Simulation summary

compound  symmetry  case  theory  result
Ir2Pt6BeSi3  F-43m  (331) surface  r²SCAN  surface energy 2.09 J/m2
CuAuSiTe$_{3}$  P2$_{1}$, No. 4  -  r²SCAN  shear modulus 23 GPa; Young's modulus 62 GPa